Simulation summary

Calculations on C on O's site in wurtzite ZnO [P63mc] (charge +4, C relaxed off the site, like an interstitial beside a vacancy) with HSE (remark: from a small supercell, whose images affect the defect strongly; rough, as an atom is too loosely held to be harmonic; the force constants are rough) yield a smallest eigenvalue of the on-site force-constant matrix of C of 1.7 eV/Å², an intermediate principal on-site spring constant k_mid of carbon of 3.2 eV/Å² and a largest eigenvalue of the on-site force-constant matrix of C of 115 eV/Å².